First-principles data

Calculations on the N_O–V_O pair in monoclinic hafnium oxide (on O bonded to 4 Hf at 2.20 Å on average and O bonded to 4 Hf at 2.20 Å on average, magnetization 0 μB per cell at charge -1 and 1 μB per cell at charge -2, not the lowest-energy form at charge -2) with r²SCAN (remark: the pair isn't bound at some charges; one charge would lose its carrier to a band; such energies were too low in their lab check) yield a vertical defect-to-conduction-band transition energy, initial charge -2 of 0.50 eV.